First-principles data

We ran DFT-r2SCAN on the Hf-Ta-Ru compound Hf₄TaRu₅ (P4/mmm) and found that its elastic shear modulus is 98.7 GPa, its tensile modulus is 257 GPa, its Poisson's ratio σ is 0.30, its density ρ is 14 g cm⁻³, its K is 219 GPa and its universal anisotropy index A^U is 0.12.

When the lanthanum palladium silicide LaPdSi₃ (I4mm) is calculated with DFT-r2SCAN, the volume is 18 Å³ per atom.

We ran r2SCAN shifted to the HSE06 gap on Rb₃VO₃S (P2₁/m) and found that its static refractive index n(0) is 1.81, its electronic dielectric constant is 3.28, its index of refraction n for 589 nm light is 1.86, its Δn(λ → ∞) is 0.072, its birefringence value (Δn) at λ = 589 nm is 0.101 and its Abbe number is 22.

We ran r2SCAN+rVV10 shifted to the HSE06 gap on chalcopyrite LiInTe₂ (I4̄2d) and found that its refractive index for 589 nm light polarised normal to the c axis is 2.88 and its index of refraction along c at a wavelength of 589 nm is 2.90.

When La2Ni4CuB4 (C2/m) is calculated with DFT-r2SCAN, the nearest-neighbour B–B distance is 1.69 Å, the closest Ni–B contact distance is 2.03 Å, the closest Cu–B contact distance is 2.12 Å and the closest La–Ni contact distance is 2.91 Å.

We ran r2SCAN+rVV10 on Hg₂TeI (Ima2) and found that its DOS at the Fermi level (SOC included) is 0.09 per eV per atom.

When the strontium palladium ruthenium oxide SrPdRuO₆ (P312) is calculated with DFT-r2SCAN, the free-carrier plasma energy without interband screening is 0.79 eV, the lowest plasmon energy ħω_pl is 8.58 eV, the opaque-surface solar absorptance α_sol is 73 %, the fraction of daylight transmitted by a 10-nm-thick film is 58 % and the average interband contribution to Im(ε) in the 800–2500 nm range is 3.0.

When LiBa3PtO6 (R-3c) is calculated with DFT-r2SCAN, the net magnetic moment μ is 0.1 μB/atom.